DFT results

CuInSn₂Se₅ (#36) was studied in r²SCAN+rVV10, where its main component Vzz of the EFG tensor at Cu equals -4.52 ×10²¹ V/m², its EFG asymmetry parameter η at the Cu site equals 0.26, its absolute value of the nuclear quadrupole coupling constant of copper equals 24.0 MHz, its position of the highest-frequency peak in the copper NQR spectrum equals 12.1 MHz, its main component Vzz of the EFG tensor at In equals 7.09 ×10²¹ V/m² and its EFG asymmetry parameter η at the In site equals 0.27. RbBiMnSe3 (P21/m) was studied in r²SCAN+rVV10, where its conduction-band effective mass equals 0.57 m₀. Ca₆MgGa₂ (#71) was studied in r2SCAN, where its V/N equals 32.8 Å3/atom. CoAu₄Zn₅ (#123) was studied in r2SCAN, where its average partial charge on cobalt by Bader partitioning equals 0.01 e, its average partial charge on gold by Bader partitioning equals -0.64 e and its average partial charge on zinc by Bader partitioning equals 0.51 e.